First-principles data

We ran PBEsol at r²SCAN's lattice on Ga-site Be complexed with a Sb-site vacancy in zincblende GaSb (F4̄3m) (charge 0, Cs symmetry) and found that its average Be–Sb bond length (3 bonds of the defect Be, 64-site supercell, single k-point) is 2.416 Å.